Computed values

Within DFT (PBE), scandium-site strontium (site 1 of 2) in ordered Sc0.5In0.25Al0.25N [P2/m, No. 10] (at a (001) biaxial strain of -0.5% (ordered structure's axes), site fraction 1/8) (remark: doubtful: the moment doesn't fit the electron count, so bands are partly filled on this k-mesh) is found to have a calculated widest gap near the Fermi level of 0.973 eV and a calculated gap between filled and empty levels of 0.000 eV.

TaNb5N6(10-10) [P-62m, No. 189] (4.4 Å thin film) was studied in r2SCAN meta-GGA, where its surface energy equals 3.21 J/m2.

Within r2SCAN meta-GGA, germanium-site aluminum (site 4 of 4) in ordered PtGe0.5Si0.5 [Pm, No. 6] (1/8 substitution) (remark: doubtful: the average over energy may be far from the value at the Fermi level itself, and can even change the other way) is found to have a density of states within about 0.4 eV of the Fermi level of 0.231 states/eV per atom.

A film with its surfaces parallel to the (10-10) planes of metallic silver (thickness: approx. 10 Å) was studied in DFT (PBE), where its calculated band gap equals 0.00 eV.

PdNi5 [P2/m] was studied in MACE-MPA-0 (machine-learned potential), where its shear modulus (Hill average) equals 86.10 GPa, its Young's modulus (Hill average) equals 226.2 GPa, its Poisson's ratio (Hill average) equals 0.314, its longitudinal speed of sound in a polycrystal equals 5.808 km/s, its transverse speed of sound in a polycrystal equals 3.025 km/s and its elastic Debye temperature equals 443.1 K.

4H-gallium monoselenide was studied in revPBE+D3(BJ), where its mean electron effective mass equals 0.13 m_e. As measured, GaSe (phase not stated) has an electron mass of 0.17 m_e (in the basal plane, direct-gap conduction band minimum).

A (010)-oriented surface of lautite (CuAsS) (5.6 Å thin film) was studied in DFT-LDA, where its electron affinity equals 4.20 eV.

A neutral Al interstitial in wurtzite AlN [P63mc] (under +1% of biaxial strain in the (0001) plane, 36-atom cell) was studied in DFT (PBEsol), where its largest shift of a host atom equals 1.415 Å.

ordered Ge0.5Si0.5O2(100) [Pmn21, No. 31] (4.2 Å thin film) was studied in MACE-MPA-0 (machine-learned potential), where its surface energy equals 1.76 J/m2.

Ge5Si(100) [Imm2, No. 44] (slab thickness 8.1 Å, H-passivated) was studied in DFT (PBE), where its distance between the film's outermost nuclei other than H equals 5.995 Å and its shortest distance between two atoms other than H equals 2.412 Å.

A 2D sheet of SnSb2Te4 was studied in r2SCAN meta-GGA, where its ionization energy equals 4.82 eV.

A film with its surfaces parallel to the (10-10) planes of SrIn2 (around 9 angstroms thick, outermost indium swapped out for magnesium) was studied in DFT (PBEsol), where its mean distance to the nearest neighbour equals 3.169 Å, its height between the outermost atoms equals 7.757 Å and its distance from a replaced site to the nearest atom of the rest of the film equals 3.109 Å.

Ni3RuSi8 [Pm-3m, No. 221] was studied in PET-OMat-S (machine-learned potential), where its transverse speed of sound in a polycrystal equals 2.894 km/s and its elastic Debye temperature equals 405.7 K.

cobalt monoaluminide(010) [C2/m, No. 12] (3.9 Å thin film) was studied in DFT (PBE), where its density of states within about 0.2 eV of the Fermi level equals 0.978 states/eV per atom, its spin polarisation near the Fermi level equals -36.74 % and its largest spin moment on one atom equals 1.289 μB.

Within DFT (PBEsol), Ta3TiC4 [Cmmm, No. 65] is found to have a density of states within about 0.4 eV of the Fermi level of 0.306 states/eV per atom.

ordered In0.5Ga0.5AlO3 [R3, No. 146] was studied in SevenNet-l3i5 (machine-learned potential), where its elastic constant C44 equals 87.44 GPa, its Poisson's ratio (Hill average) equals 0.282, its longitudinal speed of sound in a polycrystal equals 7.647 km/s, its transverse speed of sound in a polycrystal equals 4.216 km/s and its elastic Debye temperature equals 649.0 K.

The (11-20) surface of LiGaSe2 [R3m] (6.1 Å film) was studied in MS2 (remark: doubtful: it includes the strain energy of another functional's geometry), where its surface energy equals 0.32 J/m2.

Within r2SCAN meta-GGA, InAl2Sb3 [Imm2] is found to have a volume of 31.3 Å³/atom.

Within DFT (PBEsol), a neutral indium-on-lithium antisite defect in LiCuIn2Te4 [I-4, No. 82] (biaxial ε∥ = +2% on (001), 32 atoms/cell) is found to have a mean outward shift of the defect site's first shell of neighbours of 0.171 Å and a largest shift of a host atom of 0.172 Å.

Within r2SCAN meta-GGA, scandium orthotantalate(010) [P-1, No. 2] (5.1 Å thin film) is found to have an ionization energy of 4.03 eV.

Gallium-site aluminum (site 4 of 4) in ordered GaTe0.25Se0.25S0.5 [P3m1, No. 156] (1/16 substitution) was studied in PBE+D3(BJ), where its lattice constant a equals 3.774 Å, its lattice constant c equals 15.94 Å, its mean distance from the doped site to its 4 nearest neighbours equals 2.379 Å and its change in volume per atom equals -0.108 %.

The (11-20) surface of InGaN2 [R3m] (10.2 Å film) was studied in HSE06@PBE, where its electron affinity equals 4.65 eV.

Within DFT-LDA, a 2D sheet of GeSb2Se4 [R3m, No. 160] (layer count 2) is found to have a cleavage energy of 0.38 J/m2.

SrCaPt2Cd(010) [Imm2, No. 44] (8.8 Å thin film) was studied in DFT (PBE), where its density of states within about 0.2 eV of the Fermi level equals 0.458 states/eV per atom.

Within DFT (PBEsol), cadmium-site antimony in a sheet of cadmium dichloride (8.33% Sb doping) is found to have a net spin moment of the cell of 1 μB and a largest spin moment on one atom of 0.344 μB.

The (010) surface of TaNbO5 [P21/m] (9.6 Å film) was studied in DFT (PBEsol), where its surface energy equals 0.81 J/m2.

BaSrCoNiO5 [Pmmm] was studied in DFT (PBEsol) (remark: doubtful: it includes the strain energy of another functional's geometry), where its energy of mixing from Sr2CoNiO5 and Ba2CoNiO5 in the P4/mmm structure equals 7.056 meV/atom.

Within DFT (PBEsol), ScF3 [Pm-3m] is found to have a calculated band gap of 6.21 eV.

Within optB88-vdW, ordered TaAs0.5P0.5(010) [Imm2, No. 44] (8.4 Å thin film) is found to have a density of states within about 0.2 eV of the Fermi level of 0.635 states/eV per atom.

The (001) surface of α-cristobalite-like CO2 [P41212] (16.9 Å film) was studied in B3LYP, where its calculated smallest direct gap equals 8.082 eV.

The (11-20) surface of NbSiC2 [P3m1] (6.4 Å film) was studied in DFT (PBE), where its mean distance to the nearest neighbour equals 1.898 Å, its distance between the film's outermost nuclei equals 4.948 Å and its shortest distance between two atoms equals 1.814 Å.

O3-type sodium thiochromite(11-20) (8.8 Å thin film) was studied in DFT (PBEsol), where its largest spin moment on one atom equals 2.708 μB.